compound & space group & theory & resistivity times mean free path, ρλ (mean over directions) [10⁻¹⁶ Ω m²] & resistivity times mean free path, ρλ (in the basal plane) [10⁻¹⁶ Ω m²] & resistivity times mean free path, ρλ (along c) [10⁻¹⁶ Ω m²] & Poisson's ratio (Hill average) \\
\hline
PdCd2 & #140 & DFT (PBEsol) & 15.31 & 12.35 & 29.49 & 0.373 \\